MnSnSe4 [P2/m, monoclinic], spins up-up-down-down
functional: DFT (LDA)
remark: doubtful
relative total energy (ferromagnetic start = 0): 9.150 meV per Mn atom

Ga2Se2Te [I41md, tetragonal], +1% biaxial strain in the (100) plane, other dimensions held
functional: MS-PBEl
effective mass of electrons: 0.20 m_0